{"formula": "a-Ga-Zn-O (cation ratio Ga:Zn = 1:2)", "case": "Zn atom (bonded to 4 O at 1.91 to 2.14 Å), defect-free, quenched sample 5", "xc": "LAK on r2SCAN geometries", "remark": "such values missed their lab check; a learned potential made the glass", "⁶⁷Zn quadrupole coupling constant (C_Q) [MHz]": 25.5}
{"formula": "amorphous Ga-Zn oxide (Ga:Zn = 1:5)", "case": "Zn atom (bonded to 4 O; to 5 O without the defect; 3.85 Å from the defect) at interstitial H (charge +1; as a hydroxyl; nearest metals Zn at 2.4 Å, Zn at 2.5 Å, Zn at 2.5 Å, Zn at 2.6 Å and Zn at 2.8 Å)", "xc": "r2SCAN meta-GGA", "remark": "such values missed their lab check; a learned potential made the glass; includes a lasting rearrangement of the glass", "⁶⁷Zn quadrupole coupling constant (C_Q) [MHz]": -15.0, "electric field gradient asymmetry parameter": 0.66}
{"formula": "amorphous mixed oxide of indium, gallium and zinc in the atomic proportions 2:1:3", "case": "Zn atom (bonded to 4 O; 2.92 Å from the defect) at an O vacancy holding one H (charge +1; as H on metal; the missing O was bonded to 2 In, 1 Ga and 1 Zn; nearest metals Ga at 1.7 Å, In at 2.2 Å, In at 2.5 Å, Zn at 2.5 Å and Ga at 3.2 Å)", "xc": "r2SCAN meta-GGA", "remark": "such values missed their lab check; a learned potential made the glass", "⁶⁷Zn quadrupole coupling constant (C_Q) [MHz]": -20.2, "electric field gradient asymmetry parameter": 0.54}
{"formula": "a-In-Zn-O (cation ratio In:Zn = 1:5)", "case": "Zn atom (bonded to 4 O; 3.77 Å from the defect) at interstitial H (charge -1; as H on metal; nearest metals Zn at 1.6 Å, Zn at 1.9 Å, Zn at 2.1 Å, Zn at 3.0 Å and Zn at 3.1 Å)", "xc": "LAK on r2SCAN geometries", "remark": "such values missed their lab check; a learned potential made the glass; usually not the lowest form at this charge", "⁶⁷Zn quadrupole coupling constant (C_Q) [MHz]": 24.2}